DFT results

tetragonal InAlP2 (P-4m2, no. 115), Cr dopant on an Al site (Cr_Al); r2SCAN meta-GGA; Bader charge on Cr for defect charge state q = +1 1.14 e; Bader charge on Cr for defect charge state q = 0 1.13 e; Bader charge on Cr for defect charge state q = -1 1.03 e; Bader charge on Cr for defect charge state q = -2 0.84 e